First-principles data

Task: estimate the transition-state theory on PBEsol with r²SCAN+rVV10's prefactor result for an individual Mg atom on the (111) surface of Au (remark: the same calculation in r2SCAN+rVV10 missed its lab check on barriers; only a scale, as the barrier is under 3 kT).
Answer: rate constant k_hop(25 °C) per path, easiest direction 3.2e+11 s⁻¹, rate constant k_hop(100 °C) per path, easiest direction 5.1e+11 s⁻¹, rate constant k_hop(250 °C) per path, easiest direction 8.4e+11 s⁻¹ and rate constant k_hop(400 °C) per path, easiest direction 1.1e+12 s⁻¹

Q: What does r²SCAN + T-matrix give for Cr on Al's site in wurtzite AlN (P63mc) (charge -1, 4 unpaired electrons) (remark: not checked against measurements; the defect's scattering is probably a little low; a charged defect's resonance can depend on the cell's size; leaves out scattering by the defect's spin or reorientation)?
A: The lowest phonon resonance frequency (sharp or broad resonance) in the scattering phase shifts is 3.4 THz.

Q: What does r²SCAN+rVV10 give for AlSe/PtSe2 bilayer with AlSe in the GaSe structure on top, parallel, AbC BccB stacking (anion positions in capital letters, lowest plane first, strained to remove the lattice mismatch) (remark: not checked against measurements)?
A: The energy relative to AbC AbbA stacking is -1.85 meV per unit cell, the interlayer distance between facing atomic planes is 3.278 Å, the change in electrostatic potential from the bottom vacuum to the top vacuum is 147.2 mV, the interlayer shear mode of rigid layers is 13.7 cm^-1, the interlayer breathing mode frequency in the rigid-layer approximation is 27.4 cm^-1 and the electron transfer from the bottom layer to the top layer is -4.12 ×10¹² cm⁻².

Task: estimate the ωB97M-V/SMD//B3LYP-D4 result for the cleavage by aqueous HF of the Hf–N bond in a HfF3-NHHf(OH)3 cluster modeling the oxidized surface of hafnium nitride (3 additional explicit water molecules, 1 M etchant, pathway in which the metal first binds the incoming group) (remark: this method missed its lab check; the metal has fewer neighbors than in many solids, so may react far more easily than its film; the metal may hold too few waters; ωB97M-V's barriers on metals are below measured ones; forms with a further bridge, which can be much lower, were left out).
Answer: Gibbs energy of activation at 25 °C taken as the largest increase from the reactants or any preceding minimum 69.9 kJ mol⁻¹ and log10 of the pseudo-first-order Eyring rate constant per bond in s⁻¹ at 25 °C and 1 mol/L etchant 0.5

Q: What does r2SCAN meta-GGA give for a near-interface O vacancy with both H and F added, for a-HfO2 on a-SiO2 (0.3 Å into the a-HfO2 from interface 1) (remark: one site in one model; a lower structure may be missing; not checked against measurements)?
A: The passivation energy relative to free H and F atoms (positive for binding), charge state +2 unchanged is 7.94 eV, the H + F binding energy vs. free atoms, positive when bound, EF at the a-HfO2 VBM is 7.94 eV and the binding energy w.r.t. gas-phase H and F atoms, one of each (positive when bound), mid-gap Fermi level of a-HfO2 is 8.16 eV.

Q: What does r²SCAN+rVV10 give for the reaction Co(CH3)* + F* + Al(CH3)3(g) → Co(CH3)2* + AlF(CH3)2(g) at a top Co atom (originally bonded to 5 F) on CoF2(110) (1.25 nm² cell) (remark: not checked against measurements)?
A: The ligand-uptake reaction energy is 0.68 eV.

Q: What does rev-vdW-DF2//r²SCAN+rVV10 give for the ligand transfer F* + Htfac → tfac* + HF (tfac = trifluoroacetylacetonate), which hands tfac to a top Zn atom (originally bonded to 4 F and 1 O) on fluorinated (10-10)-oriented wurtzite ZnO, fluorine areal density 11.9×10¹⁴ cm⁻² (1.34 nm² slab cell) (remark: not checked against measurements; the surface is metastable, as it has a lower form)?
A: The adsorption energy E_ads prior to reaction, with negative values for exothermic adsorption is -0.70 eV, the reaction energy from the separated reactants to the separated products is -0.15 eV, the energy of the adsorbed product state with respect to the separated reactants is -0.46 eV, the energy to desorb the gaseous product is 0.31 eV and the ΔE (separated reactants → separated products, most stable surface structure found) is -0.17 eV.

Task: estimate the RPBE result for Hf diffusion along the coincidence interface of Cu(111) with bcc Ta(110) (matched at 14:10 surface cells, rotated by 10.2°, Ta strained by 3.1% and -2.7%) (remark: the same calculation in r2SCAN missed its lab check; an idealized interface).
Answer: ΔE_seg (reference: most stable solute site in bulk Cu, negative = segregation favored) -0.38 eV

Q: What does r2SCAN meta-GGA give for a Ga atom (bonded to 4 O at 1.84 to 1.92 Å) (the higher in coupling of 2 such) in amorphous indium gallium zinc oxide with an atomic ratio of In:Ga:Zn = 2:3:1 (defect-free quenched configuration #7) (remark: such values missed their lab check; a learned potential made the glass; the sign means little, as η is near 1)?
A: The ⁷¹Ga quadrupole coupling constant (C_Q) is 18.9 MHz and the asymmetry parameter of the nuclear quadrupole interaction is 0.91.

Q: What does r²SCAN+rVV10 give for the etch step (*N)2(*NH)Si(OH) + HF(g) + NH3(g) → (*N)2(*NH)SiF + H2O(g) + NH3(g) (HF replacing OH, with NH3 as the proton's relay) on β-Si3N4(0001) with 6.0 OH and 6.0 NH per nm² (1.50 nm² cell) (remark: the surface is metastable, as it has a lower form)?
A: The interatomic distance between the newly bonded Si and F atoms in the product is 1.60 Å.

Q: What does r2SCAN meta-GGA give for Mg(Si) in zircon (ZrSiO4) (remark: this charge state isn't settled)?
A: The dNN(Mg–O) at q = -1 is 1.82 Å, the displacement of Mg from the lattice site in charge state -1 is 0.15 Å, the dNN(Mg–O) at q = -2 is 1.84 Å and the displacement of Mg from the lattice site in charge state -2 is 0.00 Å.

Q: What does RPBE give for the B20 CoSi(001) / 4 atomic planes of bcc Ta(110) / B20 CoSi(001) junction (lowest layer named first, shared in-plane supercell holding 5:12:5 surface cells, peak strain 3.2%, angle between close-packed rows across the lower interface 8°, across the upper 8°) (remark: the same calculation in r2SCAN missed its lab check; an idealized interface)?
A: The work of adhesion (between the lower CoSi and the Ta) is 3.39 J/m².

Task: estimate the PBEsol ΔSCF on r²SCAN+rVV10 geometries result for a Cl atom (in Cl4Ta; bonded to Ta, and to 2 Mo of the surface; one of 2 alike) of the adsorbed product of the step TaCl5 → TaCl4* + Cl* on bare Mo(110) surface (0.89 nm⁻² coverage) (remark: not checked against measurements; the product may have lower forms).
Answer: ΔEB(Cl 2p3/2) + Φ(adsorbate-free surface), relative to the average over 5 Cl bonded to Ta in gaseous TaCl5 -1.96 eV

Task: estimate the LAK on r²SCAN geometries result for GaAlAs2 (P-4m2) with O on 3.12% of the As sites (6.8×10²⁰ cm⁻³) (ordered alloy, periodic array of neutral dopants, at the undoped r2SCAN lattice, site symmetry m, no spin-orbit coupling) (remark: not checked against measurements; another form is close in energy, and other methods may prefer it).
Answer: energy shift upon doping of the lowest majority-spin level of the split conduction band minimum -1.216 eV, spectral weight of the lowest level arising from conduction-band-edge splitting in the majority-spin channel 9 %, doping-induced shift of the second-lowest majority-spin CBM sublevel -0.129 eV, majority-spin spectral weight of the second-lowest split conduction-band-edge level 24 %, change on doping of the energy of the third-lowest level split off the conduction band edge, majority-spin channel 0.101 eV and majority-spin spectral weight of the third-lowest level of the split bottom of the conduction band 49 %

Q: What does GGA-PBEsol give for the band of the Hf-F stretch of F bonded to Hf and Mo (mixed with the Hf-F stretch of F bonded to two Hf; the 3rd highest in wavenumber of 3 such; one mode per cell) at the reacting site after the step MoF6 → MoF5* + F* on bare monoclinic HfO2(-111) (1.3 nm² cell) (remark: not checked against measurements; other bonds also changed, which the equation doesn't show; the product may have lower forms; less sure, as it couples to atoms that were held)?
A: The IR intensity per cell with the field normal to the surface is 14 km/mol.

Task: estimate the rev-vdW-DF2 result for the band of the Ge-S stretch of SH bonded to Ge (mixed with the Ge-S stretch of S bonded to Ge and Si; 2 modes per cell) at the reacting site after the step S-H* + SiMe3(NMe2) → S-SiMe3* + HNMe2 on fully passivated Ge(100)-2×1 with one SH on each dimer atom along one side of the row and one H on each along the other (1.3 nm² per periodic cell) (remark: the product may have lower forms).
Answer: mean length of the bonds involved in the stretch 2.267 Å

Task: estimate the TASK result for a Se vacancy with added H near the interface of amorphous Al2O3 on monolayer WSe2 (z = 1.6 Å into the WSe2 monolayer, with z = 0 at interface 1) (remark: one site in one model; the passivant doesn't stay bonded at the defect; includes a wider rearrangement of the stack; the defect moves or rebonds away from this site; its depth differs with its charge; the same calculation in HSE06 missed its lab check).
Answer: energy separation from the monolayer WSe2 VBM up to the (+1/0) transition level 1.23 eV and energy separation from the monolayer WSe2 VBM up to the (0/-1) transition level 0.94 eV

Task: estimate the PBE0-D3(BJ) on r²SCAN+rVV10 geometries result for the reaction Sn-O + H2 → Sn-H + H-O of one molecule with one Sn-O bond in glassy ZnSnO3 (local environment of one typical 2.09 Å bond: 6 O around the attacked Sn, 2 Sn and 1 Zn around the leaving O, whose remaining bonds make 98° and 108° with that bond) (remark: not checked against measurements; a learned potential made the glass; the search is unsure in glasses with a metal).
Answer: pre-reactive complex energy relative to the separated reactants (free molecule and empty glass) 0.79 eV

Task: estimate the HSE06-D3(BJ)//r²SCAN+rVV10 result for the reaction O-H* + Mn(EtCp)2 → O-Mn(EtCp)* + EtCpH (first ligand exchange) on hydroxylated α-Al2O3(0001), with 15.3 bridging OH per nm² (1.37 nm² cell) (remark: not checked against measurements).
Answer: desorption energy of the volatile product 0.89 eV

Task: estimate the r²SCAN+rVV10 result for a loss peak (mostly the O-H stretch of hydrogen-bonded OH bonded to Si; the higher in wavenumber of 2 such) in the infrared difference spectrum (after less before, reacting groups only, field normal to the surface, 20 cm-1 line width) of the step Sn-O-H* + HfCl4 → Sn-O-HfCl3* + HCl (earlier: SnCl4 binds at O-H and loses Cl as HCl, then H2O replaces the grafted group's Cl with OH, releasing HCl (three times)) on low-cristobalite SiO2(101) (single-silanol coverage: 4.9 nm⁻²) (1.6 nm² per periodic cell) (remark: not checked against measurements; the product may have lower forms).
Answer: IIR lost per cell (one line of equal height) 300 km/mol

Q: What does r2SCAN meta-GGA give for a Zn atom (neighbours O at 2.03, 2.07, 2.19 and 2.21 Å; H at 1.65 Å; nearest metal Zn at 3.07 Å; 1.65 Å from the defect) at two interstitial H from a split H2 (charge 0; as one H on metal and a hydroxyl; the metals nearest to either H are Zn at 1.6 Å, Zn at 2.4 Å, In at 2.5 Å, Zn at 2.6 Å and In at 2.7 Å) in amorphous In-Zn oxide (In:Zn = 2:1) (remark: not checked against measurements; a learned potential made the glass; with the core hole its sign may differ)?
A: The initial-state Zn 1s core-level binding energy shift relative to the Zn average in the defect-free film is 0.27 eV and the initial-state Zn 1s core-level shift (CLS) from the same atom's binding energy in the pristine structure is -0.01 eV.

Q: What does r²SCAN+rVV10//rev-vdW-DF2 give for Ru(cymene)(chd) adsorbed on Ru(10-15) precovered with 0.6 cymene per nm² (1.69 nm² cell, chd: 1,3-cyclohexadiene, cymene: p-cymene) (remark: the same calculation in rev-vdW-DF2 missed its lab check on clean surfaces; an adsorbate's ring lies on the surface, and has nearly left its metal; it may split as it lands; the search may have missed a lower arrangement of the layer)?
A: The adsorption energy (negative values indicate binding) is -5.83 eV and the change in E_ads with respect to the pristine surface (positive = less strongly bound) is 0.56 eV.

Q: What does HSE06+D3(BJ) give for substitutional S on the O site near the interface of amorphous HfO2 on monolayer WS2 (distance to interface 1 = 1.3 Å, in a-HfO2, Hf coordination number 3) (remark: one site in one model; includes a wider rearrangement of the stack; this method missed its lab check)?
A: The effective Hubbard correlation energy U of the defect at charge +1 is -0.87 eV.

Q: What does rev-vdW-DF2 give for an ordered monolayer of the phosphonic acid C18H39O3P (R-PO(OH)2 → RPO3H* + H*, R = octadecyl, H* on a surface anion) on clean rutile GeO2 (110) surface (remark: not checked against measurements; sensitive to the slab's thickness; a small difference, which magnifies errors; at one density or more, not every molecule is bonded to the surface; at one density or more, protons moved, so the layer isn't quite the equation's product)?
A: The incremental reaction energy per added molecule (3.74 → 4.20 nm⁻², negative if exothermic) is -2.2 eV.

Q: What does r²SCAN+rVV10 with PBEsol's Born charges and ε∞ give for the 8-formula-unit perovskite BaZrO3 cell containing 1 Zn and 2 Nb in place of Zr atoms (lowest-energy arrangement found, stress-free relaxation, SG P4/m, pseudocubic axes chosen so a ≤ b ≤ c, single domain at 0 K with strain fixed) (remark: not checked against measurements; its symmetry isn't settled)?
A: The c-axis relative permittivity between −1 and +1 MV/cm is 67.9, the c-axis induced polarization at E = 1 MV/cm is 5.92 μC/cm2 and the Wst (1 MV/cm, E ∥ c) is 2.80 J/cm³.

Task: estimate the r²SCAN molecular dynamics result for a primary knock-on antimony atom in Sb2Te3 (tetradymite, 140-atom cell, T = 0 K, lattice relaxed with r2SCAN+rVV10, knock-on atom with 6 Te neighbours, launched along [-0.49 -0.51 1 -0.26], 24° from pointing straight at a bonded neighbour, 1.3 Å miss distance from the Te atom 2.9 Å ahead, one MD trajectory, recoil energy 13.1 eV).
Answer: time of maximum E_pot 299.2 fs, distance between the recoiling atom and its original site at the time of maximum PE 2.96 Å, minimum Sb–Sb pair separation r_min attained in the simulation box 2.70 Å, shortest Sb-Te interatomic distance in the supercell during the trajectory 2.14 Å and minimum Te–Te pair separation r_min attained in the simulation box 2.50 Å

Q: What does r²SCAN+rVV10 with PBEsol's Born charges and ε∞ give for a (001) BaTiO3/BaZrO3 perovskite SL (1 and 1 cation planes in turn, stress-free, space group Amm2, pseudocubic axes a ≤ b, single domain at 0 K and fixed strain) (remark: this method missed its lab check; the cell is polar, so this may be a frozen ferroelectric's response)?
A: The dielectric constant κ normal to the layers, averaged over the field range ±1 MV/cm is 53.4, the induced polarization perpendicular to the layers at E = 1 MV/cm is 4.64 μC/cm2 and the volumetric energy density on charging to 1 MV cm⁻¹ perpendicular to the layer planes is 2.30 J/cm³.

Q: What does ωB97M-V//ωB97X-D3(BJ) give for the reaction of Al(CH3)2Cl with PH3 to form Al(CH3)2(PH2) and HCl in the gas phase?
A: The ΔHr(T = 298 K) is 127.0 kJ mol⁻¹, the free enthalpy of reaction ΔrG at 100 °C and 1 bar is 125.3 kJ mol⁻¹, the free enthalpy of reaction ΔrG at 200 °C and 1 bar is 124.6 kJ mol⁻¹, the free enthalpy of reaction ΔrG at 300 °C and 1 bar is 123.7 kJ mol⁻¹ and the free enthalpy of reaction ΔrG at 400 °C and 1 bar is 122.7 kJ mol⁻¹.

Q: What does LAK with a full core hole on r²SCAN geometries give for an O atom (neighbours Zn at 1.95 Å (which has 4 O), Zn at 2.04 Å (4 O), In at 2.13 Å (6 O), In at 2.32 Å (6 O)) in amorphous indium gallium zinc oxide with an atomic ratio of In:Ga:Zn = 4:2:3 (defect-free, melt-quenched sample 5, broadened by 1 eV, energy scale aligned to the experimental peak of ZnO) (remark: not checked against measurements; a learned potential made the glass)?
A: The O K-edge XAS peak cross-section (1st of 2 peaks) is 1.10 Mb and the σ_peak (O K-edge, 2nd of 2 peaks) is 0.58 Mb.

Task: estimate the HSE06 hybrid DFT result for the Si(Zr)–O(i) complex in monoclinic ZrO2 (charge +1, spin 1/2, about C1 symmetry, nucleus: Zr with 8 O at 2.04 to 2.71 Å, 2.71 Å from the atom with the most spin) (remark: the isotropic part lacks core polarization).
Answer: ⁹¹Zr dipolar hyperfine term T (A∥ = a_iso + 2T) 0.27 MHz

Task: estimate the TASK result for V_O near an interface of HfO2/SiO2/Si(001) (d = 4.6 Å on the amorphous HfO2 side of interface 3 (second SiO2/HfO2 interface), coordinated by 3 Hf) (remark: one site in one model; shallow levels aren't counted; includes a wider rearrangement of the stack; a lower structure may be missing).
Answer: stable charge state at the Si VBM 2 e and stable charge state with the Fermi level at the conduction band minimum of Si 0.00 e

Task: estimate the PBE0-D3(BJ)/SMD//B3LYP-D4 result for HF attack with Si–N bond breaking at the SiF2-NH site of a SiF2NH(SiH2NH) ring cluster representing silicon nitride in aqueous medium (microsolvated by 3 extra waters, 1 mol/L etchant, associative route) (remark: this method missed its lab check; the change with temperature is unreliable; ωB97M-V's Si-N barriers are far below those from measured etch rates).
Answer: log10 of the pseudo-first-order Eyring rate constant per bond in s⁻¹ at 80 °C and 1 mol/L etchant 6.6